## cubic K2MnH6 (Fm-3m)
MS0 results
largest spin moment on one atom: 3.010 μB

## RbGdTe4 (P4/nbm), (100) surface, 10.1 Å film
DFT-HSE06 results
largest spin moment on one atom: 6.907 μB